Computed values

Compound, Symmetry, Case, Method, Remark, Isotropic ¹⁷O hyperfine constant A_iso [MHz], Anisotropic ¹⁷O hyperfine coupling constant b (A∥ = a + 2b) [MHz], Nuclear quadrupole coupling constant of ¹⁷O [MHz], Site spin magnetisation (Voronoi-cell integration) [electrons]
monoclinic hafnium oxide, -, "Ba-on-Hf substitution complexed with interstitial F (Ba_Hf–F_i), charge 0, spin 1/2, about C1 symmetry, nucleus: O with 3 Hf at 2.05 to 2.16 Å and 1 O at 2.33 Å, 2.33 Å from the atom with the most spin", PBEsol on HSE06 geometries, "a lower, rearranged state exists", -20.1, -32.1, -2.60, 0.205
monoclinic zirconia, P2_1/c, "Tc-on-Zr substitution (Tc_Zr), charge -1, spin 1, about C1 symmetry, nucleus: O with 2 Zr at 2.04 to 2.13 Å and 1 Tc at 2.10 Å, 2.1 Å from the atom with the most spin", PBEsol on HSE06 geometries, -, 2.01, -2.54, -2.90, 0.043
theta-Al2O3, C2/m, "Mg on Al's site next to interstitial H, charge -1, spin 1/2, on the Al site with 6 O at a mean 1.93 Å, about C1 symmetry, nucleus: O with 3 Al at 1.78 to 1.87 Å, 2.25 Å from the atom with the most spin", DD-PBE0 on HSE06 geometries, this charge is never the stable one, -42.0, -6.60, 3.01, 0.038